| Formula | System | Theory | Mean distance from silicon to the coordinated fluorine atoms [Å] | Average Si–O(hydroxide) bond length [Å] | Average Si–OH₂ bond length [Å] | Number of hydrogen bonds donated to outer-sphere water molecules | Number of hydrogen bonds accepted from outer-sphere water molecules |
|---|---|---|---|---|---|---|---|
| [SiF3(OH)(H2O)2] (solvent: water) | octahedral, singlet | B3LYP-D4/C-PCM with 12 explicit outer waters | 1.698 | 1.700 | 1.868 | 5 | 3 |